Crystal; Symmetry; Case; Method; Remark; Result; measured
O6Sb2Sn; #162; -; DFT-PBEsol; -; "lowest optical phonon frequency at Γ (imaginary shown as negative) 79.25 1/cm; mean electronic dielectric constant ε∞ 5.338; zero-frequency electronic refractive index (directional average) 2.310"; -
RbCeS2; R-3m; -; B3PW91; -; magnetization M 0.25 μB/atom; -
ClO4Rb; #137; -; DFT-PBEsol; -; "D_calc 2.936 g cm⁻³; average nearest-neighbor distance 1.726 Å; lattice parameter a 5.341 Å; unit cell dimension c 7.332 Å; ⟨d⟩ from the Rb site to its 12 NNs 3.133 Å"; ClO4Rb (Pnma): density 3.04 g/cm³ (298 K)
C4MoTi2V; #12; -; DFT-r2SCAN; -; "D(E) averaged from about 0.2 eV below to about 0.2 eV above EF 0.388 states/eV per atom; Hill shear modulus 216.3 GPa; VRH-averaged elastic modulus E 523.3 GPa; Poisson's ratio (Hill) 0.209; polycrystalline longitudinal sound velocity 9.794 km s⁻¹; polycrystalline transverse sound velocity 5.938 km s⁻¹"; -
ZrNbW; Imma; -; DFT-r2SCAN; -; ΔHf -0.04 eV atom⁻¹; -
Al2CoPt2; #139; -; PET-OMat-S (machine-learned potential); without LO-TO splitting; top zone-centre optical mode 372 1/cm; -
ordered Mg0.5Zn0.5Pt3; #225; biaxially strained by -0.8% in the (111) plane; HISS; -; calculated bandgap energy 0.00 eV; -
CdO8Sc4Sr; #162; -; DFT-PBEsol; -; lowest optical phonon frequency at Γ (imaginary shown as negative) -153.4 1/cm; -